Within GFN1-xTB (tight binding), Al3InNPAs2 (space group Pmm2) is found to have a mixing enthalpy with respect to Pmm2 In4NPAs2 and Pmm2 Al4NPAs2 of -175.3 meV/atom.